Calculated properties

outward diffusion of N at the stepped Ru(10-15) surface, the most weakly bound atom of an adsorbed layer of 9.9 N atoms/nm² (10 per cell), with the others left on the surface, from its most stable site up to 2.15 Å deep to that on the surface by rev-vdW-DF2 (remark: not checked against measurements; rough, as the saddle is mainly a motion of other atoms; the saddle leads to a state with another adatom moved) => zero-point vibrational energy (ZPVE) correction to the barrier height -0.04 eV, attempt frequency at 300 °C 9.8e+12 s⁻¹